Simulation summary

r2SCAN+rVV10 run on C12H38B4N2O6 in No. 2 finished: effective mass mn* for electrons 3° away from [10−1] = 1.4 m0, effective mass mn* for electrons 6° away from [111] = 1.6 m0, conduction-band effective mass at 18° to the b direction = 3.3 m0
r2SCAN+rVV10 run on C15H10O6Zn in P2/c finished: electron mass parallel to the c-axis = 7.9 m0, effective electron mass in the b direction = 25 m0, conduction-band effective mass along the bc-plane normal = 34 m0
DFT (r2SCAN) run on Nb2 O9 Sr4 in No. 1 finished: conduction-band effective mass at 9° to the b direction = 0.82 m0, effective mass of conduction electrons along a direction inclined 9° to the reciprocal lattice vector a* = 1.8 m0
r2SCAN+rVV10 run on Se1 Sn1 in No. 160 finished: me* (∥ ab) = 0.10 m0, electron mass parallel to the c-axis = 0.085 m0
DFT (r2SCAN) run on HfF4 in I41/amd finished: me* (∥ ab) = 9.3 m0, electron mass parallel to the c-axis = 12 m0
r2SCAN+rVV10 run on Hg2 I6 In2 Pa1 in No. 12 finished: effective mass of conduction electrons along a direction inclined 8° to the reciprocal lattice vector a* = 10 m0, effective mass of electrons at an angle of 8° to the crystallographic c axis = 19 m0
DFT (r2SCAN) run on In2 O6 Rb2 Sn1 in No. 12 finished: electron effective mass along the a axis = 0.31 m0, effective electron mass in the b direction = 0.31 m0, effective mass of electrons along the ab-plane normal = 0.45 m0
DFT (r2SCAN) run on La3 O14 Y1 Zr4 in No. 166 finished: me* (∥ ab) = 0.97 m0, electron mass parallel to the c-axis = 1.2 m0